Calculated properties

Within GGA-PBEsol, AgSn in I41/amd is found to have a second-order elastic constant C44 of -1.15 GPa.
As measured, Be2B (Fm-3m) has a longitudinal speed of sound of 12.7 km/s (ceramic, contains BeO and BeB2 impurities, some porosity) and a transverse speed of sound of 8 km/s (ceramic, contains BeO and BeB2 impurities, some porosity). Within GGA-PBE, antifluorite Be2B in Fm-3m is found to have a second-order elastic constant C44 of 132.1 GPa, a ν_VRH of 0.192, a longitudinal wave speed cL in a polycrystal of 12.17 km/s, a polycrystalline shear wave velocity of 7.516 km/s and a Debye temperature (elastic) of 1236 K.
Within GFN1-xTB (tight binding), B3N2As in I-4m2 (-0.8% biaxial strain in the (001) plane) is found to have a computed band gap Eg of 2.99 eV.
Li3Ga2 in R-3m was studied in GGA-PBEsol, where its DOS within ~0.2 eV of EF equals 0.184 states/eV per atom, its Voigt–Reuss–Hill shear modulus equals 36.47 GPa, its Young's modulus (Voigt–Reuss–Hill average) equals 84.60 GPa, its second-order elastic constant C11 equals 112.9 GPa, its second-order elastic constant C12 equals 13.66 GPa and its second-order elastic constant C13 equals 7.05 GPa.